## amorphous indium gallium zinc oxide with an atomic ratio of In:Ga:Zn = 1:3:6, In atom (neighbours O at 2.08, 2.21, 2.23, 2.24, 2.25 and 2.25 Å; nearest metal Zn at 3.08 Å; 5.99 Å from the defect) at an O vacancy holding one H (charge 0; as H on metal; the missing O was bonded to 1 In, 1 Ga and 2 Zn; nearest metals Ga at 1.9 Å, Zn at 2.0 Å, Zn at 2.3 Å, In at 2.8 Å and Ga at 3.6 Å)
LAK on r2SCAN geometries results
remark: not checked against measurements; a learned potential made the glass; it may ionize in a larger cell; the isotropic part lacks core polarization; this form is never the stable one in HSE06
isotropic ¹¹⁵In hyperfine coupling: 41.4 MHz
principal ¹¹⁵In hyperfine value (smallest in size): 41.1 MHz
principal ¹¹⁵In hyperfine value (middle in size): 41.3 MHz
principal ¹¹⁵In hyperfine value (largest in size): 41.8 MHz

## amorphous In-Zn oxide (In:Zn = 2:1), In atom (neighbours O at 2.09, 2.12, 2.14 and 2.19 Å; H at 2.35 Å; nearest metal Zn at 3.11 Å; 2.16 Å from the defect) at an O vacancy holding one H (charge 0; as H on metal; the missing O was bonded to 2 In and 1 Zn; nearest metals In at 2.1 Å, In at 2.2 Å, Zn at 2.8 Å, In at 3.5 Å and Zn at 3.7 Å)
DFT-r2SCAN results
remark: not checked against measurements; a learned potential made the glass; it may ionize in a larger cell; this method's Ga and In couplings were 30 to 70% too small in two measured radicals; the isotropic part lacks core polarization; this form is never the stable one in HSE06
isotropic ¹¹⁵In hyperfine coupling: 171 MHz
principal ¹¹⁵In hyperfine value (smallest in size): 165 MHz
principal ¹¹⁵In hyperfine value (middle in size): 166 MHz
principal ¹¹⁵In hyperfine value (largest in size): 181 MHz